Calculations on an O atom (bonded to 3 In and 1 Zn; 3.57 Å from the defect) at interstitial H (charge -1; as a hydroxyl; nearest metals Zn at 2.4 Å, In at 2.5 Å, Zn at 2.6 Å, In at 2.8 Å and In at 3.1 Å) in a-In-Zn-O (cation ratio In:Zn = 2:1) with LAK on r2SCAN geometries (remark: such values missed their lab check; a learned potential made the glass; metals trap two of the electrons, and in HSE06 such forms are almost never as stable as charge +1; includes a lasting rearrangement of the glass; the sign means little, as η is near 1) yield a NQCC C_Q for ¹⁷O of -2.26 MHz.
Calculations on an O atom (bonded to 1 Ga and 3 Zn; to 1 Ga and 2 Zn without the defect; 2.91 Å from the defect) at interstitial H (charge -1; as H on metal; nearest metals Zn at 1.6 Å, Zn at 1.8 Å, Ga at 3.1 Å, Ga at 3.2 Å and Zn at 3.3 Å) in a-Ga-Zn-O (cation ratio Ga:Zn = 1:1) with r2SCAN (remark: such values missed their lab check; a learned potential made the glass; usually not the lowest form at this charge) yield a NQCC C_Q for ¹⁷O of -1.70 MHz and an electric field gradient asymmetry parameter of 0.40.